Computed values

r2SCAN+rVV10 predicts that a zero-bias MIM junction of FE Hf$_{0.5}$Zr$_{0.5}$O$_{2}$(001) (Pca2_1) with W(110) on both sides (8 cation planes thick, ordered alloy, bcc W strained to fit the film, abrupt single-domain model, polarization counted from cubic fluorite, with Ti in place of all the outermost cations at its top interface, at the bottom electrode) (remark: this method missed its lab check; includes any change in the interface's bonding) has a ferroelectric modulation of the electron barrier height (polarisation away from minus towards the electrode) of -0.29 eV, an electron barrier change ΔΦ$_{n}$ upon switching, scaled to the thick-film limit (polarization away from the electrode minus toward it) of -0.27 eV and an effective screening length of -0.022 Å.

LDA on r2SCAN+rVV10 geometries gives a zero-bias MIM junction of FE Hf$_{0.5}$Zr$_{0.5}$O$_{2}$(001) (Pca2_1) with Mo(110) on both sides (8 cation planes thick, ordered alloy, bcc Mo strained to fit the film, abrupt single-domain model, polarization counted from cubic fluorite, with 1/6 O added for each outermost cation at its top interface, at the bottom electrode) (remark: the same calculation in r2SCAN+rVV10 missed its lab check; includes any change in the interface's bonding) a ferroelectric modulation of the electron barrier height (polarisation away from minus towards the electrode) of 0.11 eV.

r2SCAN+rVV10 predicts that a polar Pca2_1 Hf$_{0.5}$Zr$_{0.5}$O$_{2}$(001) slab between the Ti faces of two TiN(111) electrodes shorted together (8 cation planes thick, ordered alloy, rock-salt TiN strained to fit the film, abrupt single-domain model, polarization counted from cubic fluorite, with 1 O added for each outermost cation at its top interface, at the bottom electrode) (remark: this method missed its lab check; a band edge is near the Fermi level in r2SCAN+rVV10, so carriers may spill into the film; includes any change in the interface's bonding) has a ferroelectric modulation of the electron barrier height (polarisation away from minus towards the electrode) of 0.41 eV, an electron barrier change ΔΦ$_{n}$ upon switching, scaled to the thick-film limit (polarization away from the electrode minus toward it) of 0.51 eV and an effective screening length of 0.041 Å.

r2SCAN+rVV10 predicts that a short-circuited Al(111)/wurtzite Al$_{0.67}$Sc$_{0.33}$N(0001)/Al(111) capacitor (8 cation planes thick, ordered alloy with zigzag chains of the rarer cation, fcc Al strained to fit the film, abrupt single-domain model, with 2/3 N added for each outermost cation at its top interface, at the top electrode) (remark: this method missed its lab check; an electrode reconstructed; includes any change in the interface's bonding) has a ferroelectric modulation of the electron barrier height (polarisation away from minus towards the electrode) of -0.01 eV, an electron barrier change ΔΦ$_{n}$ upon switching, scaled to the thick-film limit (polarization away from the electrode minus toward it) of -0.01 eV and an effective screening length of -0.001 Å.

LDA on r2SCAN+rVV10 geometries gives a short-circuited Pd(111)/wurtzite AlN(0001)/Pd(111) capacitor (8 cation planes thick, fcc Pd strained to fit the film, abrupt single-domain model) (remark: the same calculation in r2SCAN+rVV10 missed its lab check; includes any change in the interface's bonding) a ferroelectric modulation of the electron barrier height (polarisation away from minus towards the electrode) of 0.38 eV.

TASK on r2SCAN+rVV10 geometries predicts that a polar Pca2_1 ZrO$_{2}$(001) slab between the Ta faces of two TaN(111) electrodes shorted together (8 cation planes thick, rock-salt TaN strained to fit the film, abrupt single-domain model, polarization counted from cubic fluorite) (remark: the same calculation in r2SCAN+rVV10 missed its lab check; an electrode reconstructed; includes any change in the interface's bonding) has a ferroelectric modulation of the electron barrier height (polarisation away from minus towards the electrode) of -0.66 eV.

spin-polarized r2SCAN+rVV10 on geometries relaxed without spin gives (0001)-oriented wurtzite-type Ga$_{0.67}$Sc$_{0.33}$N between Ti(0001) electrodes at zero bias (8 cation planes thick, ordered alloy with zigzag chains of the rarer cation, hcp Ti strained to fit the film, single domain) (remark: the same calculation in r2SCAN+rVV10 missed its lab check; an electrode reconstructed; an interface reacted; includes any change in the interface's bonding) a ferroelectric modulation of the electron barrier height (polarisation away from minus towards the electrode) of -0.60 eV.

LDA on r2SCAN+rVV10 geometries predicts that the short-circuited CoSi$_{2}$/o-Hf$_{0.5}$Zr$_{0.5}$O$_{2}$/CoSi$_{2}$ heterostructure (polar Pca2_1 phase, Si-terminated electrodes, all layers (001)-oriented) (16 cation planes thick, ordered alloy, fluorite-type CoSi2 strained to fit the film, abrupt single-domain model, polarization counted from cubic fluorite) (remark: the same calculation in r2SCAN+rVV10 missed its lab check; the electrode is strained by up to 5.1%; includes any change in the interface's bonding) has a ferroelectric modulation of the electron barrier height (polarisation away from minus towards the electrode) of 0.00 eV.

LDA on r2SCAN+rVV10 geometries gives an IrAl/ZrO$_{2}$/IrAl capacitor (polar Pca2_1 (001) film, (110) electrodes, short-circuited) (8 cation planes thick, CsCl-type IrAl strained to fit the film, abrupt single-domain model, polarization counted from cubic fluorite) (remark: the same calculation in r2SCAN+rVV10 missed its lab check; sensitive to the k-mesh; includes any change in the interface's bonding) a ferroelectric modulation of the electron barrier height (polarisation away from minus towards the electrode) of -0.11 eV.

LDA on r2SCAN+rVV10 geometries predicts that a polar orthorhombic Hf$_{0.5}$Zr$_{0.5}$O$_{2}$(001) thin film (space group Pca2_1) with nickel (001) top and bottom electrodes shorted together (8 cation planes thick, ordered alloy, fcc Ni strained to fit the film, abrupt single-domain model, polarization counted from cubic fluorite) (remark: the same calculation in r2SCAN+rVV10 missed its lab check; includes any change in the interface's bonding) has a ferroelectric modulation of the electron barrier height (polarisation away from minus towards the electrode) of -0.15 eV.

PBEsol on r2SCAN+rVV10 geometries predicts that a zero-bias MIM junction of FE HfO$_{2}$(001) (Pca2_1) with Re(0001) on both sides (8 cation planes thick, hcp Re strained to fit the film, abrupt single-domain model, polarization counted from cubic fluorite) (remark: the same calculation in r2SCAN+rVV10 missed its lab check; the electrode is strained by up to 5.3%; includes any change in the interface's bonding) has a ferroelectric modulation of the electron barrier height (polarisation away from minus towards the electrode) of -0.99 eV.

spin-polarized r2SCAN+rVV10 on geometries relaxed without spin gives a shorted capacitor of tetragonal (P4mm) BaTiO3 (001) between SrO-ended SrIrO3(001) electrodes (17 cation planes thick, ending in TiO2, cubic perovskite SrIrO3 strained to fit the film, abrupt single-domain model) (remark: the same calculation in r2SCAN+rVV10 missed its lab check; includes any change in the interface's bonding) a ferroelectric modulation of the electron barrier height (polarisation away from minus towards the electrode) of 0.64 eV.

PBEsol on r2SCAN+rVV10 geometries gives a short-circuited Pt(111)/wurtzite Al$_{0.67}$Sc$_{0.33}$N(0001)/Pt(111) capacitor (8 cation planes thick, ordered alloy with zigzag chains of the rarer cation, fcc Pt strained to fit the film, single domain, with 1 N added for each outermost cation at its top interface, at the top electrode) (remark: the same calculation in r2SCAN+rVV10 missed its lab check; an interface reacted; includes any change in the interface's bonding) a ferroelectric modulation of the electron barrier height (polarisation away from minus towards the electrode) of 0.44 eV.

LDA on r2SCAN+rVV10 geometries gives a tetragonal BaTiO$_{3}$(001) thin film (space group P4mm) with iridium (001) top and bottom electrodes shorted together (16 cation planes thick, ending in TiO2 below and BaO above, fcc Ir strained to fit the film, abrupt single-domain model, at the top electrode) (remark: the same calculation in r2SCAN+rVV10 missed its lab check; a band edge may be pinned at the Fermi level; carriers spilled into the film in r2SCAN+rVV10, so barriers and fields reflect a pinned band edge, not the interface; includes any change in the interface's bonding) a ferroelectric modulation of the electron barrier height (polarisation away from minus towards the electrode) of -0.77 eV.

spin-polarized r2SCAN+rVV10 on geometries relaxed without spin gives a shorted capacitor of tetragonal (P4mm) BaTiO3 (001) between Ag(001) electrodes (17 cation planes thick, ending in TiO2, fcc Ag strained to fit the film, abrupt single-domain model) (remark: the same calculation in r2SCAN+rVV10 missed its lab check; sensitive to the k-mesh; sensitive to spin; carriers spilled into the film in r2SCAN+rVV10, so barriers and fields reflect a pinned band edge, not the interface; includes any change in the interface's bonding) a ferroelectric modulation of the electron barrier height (polarisation away from minus towards the electrode) of -0.01 eV.

TASK on r2SCAN+rVV10 geometries gives a short-circuited Al(111)/wurtzite AlN(0001)/Al(111) capacitor (10 cation planes thick, fcc Al strained to fit the film, abrupt single-domain model) (remark: the same calculation in r2SCAN+rVV10 missed its lab check; an electrode reconstructed; includes any change in the interface's bonding) a ferroelectric modulation of the electron barrier height (polarisation away from minus towards the electrode) of -0.14 eV.